First-principles data

## substrate-free HfO2 film with a thickness of 6 cation layers, cut parallel to the (011) plane of the polar Pca21 crystal, P ∥ c, 3 H2O(ads) per face and 1 H⁺ transferred (+ face → − face) per 37 Å² cell
LDA on r2SCAN+rVV10 geometries results
remark: not checked against measurements; some molecules are loosely bound and turn easily; sensitive to the arrangement of H
vacuum level at the polarization's positive face minus that at its negative face: -0.31 eV

## substrate-free ZrO2 film with a thickness of 7 cation layers, cut parallel to the (011) plane of the polar Pca21 crystal, uncapped clean surfaces, c-axis polar
PBEsol on r2SCAN+rVV10 geometries results
remark: not checked against measurements; it may have no barrier to the lower form; only metastable
vacuum level at the polarization's positive face minus that at its negative face: -1.48 eV

## substrate-free Hf0.5Zr0.5O2 film with a thickness of 5 cation layers, cut parallel to the (111) plane of the polar Pca21 crystal, polar axis along c, alternating Hf and Zr planes, 2 OH⁻ adsorbed on the positive surface and 2 H⁺ on the negative surface per 45 Å² cell
LDA on r2SCAN+rVV10 geometries results
remark: not checked against measurements; it may have no barrier to the lower form; sensitive to the arrangement of H; only metastable
vacuum level at the polarization's positive face minus that at its negative face: 0.26 eV